DFT results

Task: estimate the PBEsol result for CaMnFeC2 (space group Fdd2).
Answer: avg. distance from Mn to its 4 NNs 1.919 Å